First-principles data

| Formula | Space group | System | Theory | Calculated band gap [eV] |
|---|---|---|---|---|
| In4As2NP | Cm | at 0.5 GPa | optB88-vdW | 0.00 |